formula  space group  theory  remark  result
Bi₃GaS₆  Cmc2₁  HSE06  -  magnetic moment 0.00 μB/atom
MgHg₂Se₂S  Cmc2₁  HSE06  -  lattice thermal conductivity in its best direction at 300 K by the Boltzmann equation in HSE06 1.12 W/(m K)
Ba₂ZnSb₂  Ibam  strained cells' stresses (r²SCAN)  -  longitudinal modulus, as AMSET was given it 60 GPa
wurtzite-derived Zn₂PN₃  -  AMSET without the carriers' screening of phonons (r²SCAN's bands fitted to HSE06's, with spin-orbit coupling)  -  mobility of electrons at 900 K by AMSET 23 cm²/(V s); peak power factor with electrons at 900 K by AMSET 3.9 μW/(cm K²); Seebeck coefficient with 10¹⁹ electrons per cm³ at 900 K by AMSET -280 μV/K; peak figure of merit with electrons at 900 K for an assumed lattice 0.27; mobility of electrons at 900 K by AMSET along the second-best axis 25 cm²/(V s); rate at which polar phonons scatter electrons in the pure crystal at 900 K 194.6 per ps
(513̄) TeSe₄I surface  C2/m  r²SCAN+rVV10  perhaps lowered by a distortion  surface energy 0.22 J/m2
Li₂Pd₂Si  Fddd  r²SCAN+rVV10  -  shear modulus 34 GPa; Young's modulus 93 GPa
(101) ZrMnSi₂ surface  Immm  r2SCAN  -  work function 3.36 eV
Hf4Ni3Rh  Pmm2  r2SCAN  -  shear modulus 33 GPa; Young's modulus 93 GPa